DFT results

* niobium trialuminide in I4/mmm, no. 139, substitutional vanadium impurity at the Nb site: r²SCAN V Bader charge 0.10 e, atomic magnetic moment of vanadium 0 Bohr magnetons, defect relaxation volume -4.8 Å³, nearest V–Al separation 2.67 Å
* zirconium diboride in P6/mmm, no. 191, vacancy-assisted vanadium migration, substitutional on the Zr site, paired with V_Zr: r²SCAN Bader charge of V in the lowest-energy configuration 1.24 e, local magnetic moment on V in the most stable configuration 0 Bohr magnetons, ground-state relaxation volume -10.6 Å³, nearest vanadium-boron separation in the lowest-energy state 2.49 Å, nearest vanadium-zirconium separation in the lowest-energy state 3.14 Å
* RhSi in Pnma, V migration by the interstitial mechanism, axes b < a < c: r²SCAN Bader charge of V in the lowest-energy configuration 0.92 e, local magnetic moment on V in the most stable configuration 0.98 Bohr magnetons, ground-state relaxation volume 19.7 Å³, nearest vanadium-silicon separation in the lowest-energy state 2.27 Å, nearest vanadium-rhodium separation in the lowest-energy state 2.42 Å
* Ti2CN in I41/amd, no. 141, vacancy-assisted vanadium migration, alloy with ordered site occupancy, diffusing atom at a Ti lattice site, forming a pair with a missing Ti atom: r²SCAN net Bader charge of the V atom in the transition state 1.55 e, m_V at the TS 0 Bohr magnetons, relaxation volume ΔV_rel at the transition state 3.0 Å³, minimum V-C distance at the transition state 1.98 Å, minimum V-N distance at the transition state 1.99 Å, minimum V-Ti distance at the transition state 2.50 Å
* H–Si(100)(2×1) with one Si–H bond per dimer atom, V atom (in Cl2OV; bonded to O and 2 Cl, and to Si of the surface) of the adsorbed product of the step Si-H* + VOCl3 → Si-VOCl2* + HCl, θ = 0.85 nm⁻²: r2SCAN on r2SCAN+rVV10 geometries (remark: the product may have lower forms) atoms-in-molecules (AIM) charge on V in the ground state 1.66 e
* interstitially incorporated V in amorphous W50Si20N30, largest interstitial voids as initial sites, relaxed, arithmetic mean over sites: r²SCAN (remark: a learned potential made the glass) net Bader charge on V in the relaxed resting position 1.12 e, Bader volume of V at its equilibrium site 9.2 Å³, V magnetic moment at the energy minimum 0.1 Bohr magnetons, shortest interatomic distance from V after relaxation 1.96 Å